DFT results

[r2SCAN with HSE06 band edges] YAG (YAG) in No. 230, La_Y center, in the growth that favours it most, with chemical potentials relative to the elements of -8.14 eV for La and -8.43 eV for Y (remark: not converged with the cell's size; not checked against measurements): formation energy at the VBM for charge state -1 = 6.84 eV
[r2SCAN with HSE06 band edges + a hydrogenic model with r2SCAN's band mass] cuprite cuprous oxide, Ca_Cu center, in the growth that favours it most, with chemical potentials relative to the elements of -4.92 eV for Ca and 0 eV for Cu (remark: not converged with the cell's size; not checked against measurements): formation energy at the VBM for charge state 0 = 2.78 eV